crystal & system & functional & remark & result \\
\hline
fluorinated m-HfO$_2$($\bar{1}$11), F areal density 18.3 × 10¹⁴ cm⁻² & ligand transfer F* + TiCl4 → Cl* + TiFCl3, which hands Cl to a top Hf atom (originally bonded to 5 F and 3 O; already with 1 Cl in place of as many F), 1.31 nm² slab cell & HSE06-D3(BJ)//r2SCAN+rVV10 & not checked against measurements; the starting surface has a lower form; the surface is metastable, as it has a lower form & energy of the most stable bound configuration located relative to reactants at infinite separation -1.36 eV \\
ScF3(100) at its fivefold site & ligand transfer F* + SiCl4 → Cl* + SiFCl3, which hands Cl to a top Sc atom (originally bonded to 5 F), 1.62 nm² cell & RPBE//r2SCAN+rVV10 & not checked against measurements & energy of the most stable bound configuration located relative to reactants at infinite separation -0.27 eV; reaction energy from the strongest-bound state located to the separated products 0.13 eV \\
GaN(0001) with 75 % F coverage relative to top-layer Ga & ligand transfer F* + Si(CH3)4 → CH3* + SiF(CH3)3, which hands CH3 to a top Ga atom (originally bonded to 3 N and 3 F), 1.40 nm² slab cell & HSE06-D3(BJ)//r2SCAN+rVV10 & not checked against measurements; the polar slab has an unscreened field & energy of the most stable bound configuration located relative to reactants at infinite separation -2.36 eV \\
CaF$_2$(111) slab & ligand transfer F* + BCl3 → Cl* + BFCl2, which hands Cl to a top Ca atom (originally bonded to 7 F), 1.52 nm² slab cell & RPBE//r2SCAN+rVV10 & not checked against measurements & energy of the most stable bound configuration located relative to reactants at infinite separation -0.71 eV; reaction energy from the strongest-bound state located to the separated products 0.18 eV \\
α-AlF3(01-12) at its fivefold site & ligand transfer F* + SiCl4 → Cl* + SiFCl3, which hands Cl to a top Al atom (originally bonded to 5 F), 1.92 nm² cell & rev-vdW-DF2//r2SCAN+rVV10 & not checked against measurements & energy of the most stable bound configuration located relative to reactants at infinite separation -1.07 eV \\
ZnF$_2$(110) + 1 ZnF$_2$ unit & ligand transfer F* + TiCl4 → Cl* + TiFCl3, which hands Cl to the added Zn atom (originally bonded to 5 F), 1.65 nm² slab cell & HSE06-D3(BJ)//r2SCAN+rVV10 & not checked against measurements & energy of the most stable bound configuration located relative to reactants at infinite separation -2.01 eV \\
amorphous HfF4 & ligand transfer F* + TiCl4 → Cl* + TiFCl3, which hands Cl to a top Hf atom (originally bonded to 6 F), 1.39 nm² cell & r2SCAN+rVV10 & not checked against measurements; one site of one small amorphous model & energy of the most stable bound configuration located relative to reactants at infinite separation -1.10 eV; reaction energy from the strongest-bound state located to the separated products 1.07 eV \\
surface-fluorinated β-Ga$_2$O$_3$(010), 11.6 F nm⁻² & ligand transfer F* + GeCl4 → Cl* + GeFCl3, which hands Cl to a top Ga atom (originally bonded to 3 F and 2 O), 1.37 nm² slab cell & rev-vdW-DF2//r2SCAN+rVV10 & not checked against measurements; the surface is metastable, as it has a lower form & energy of the most stable bound configuration located relative to reactants at infinite separation -1.02 eV \\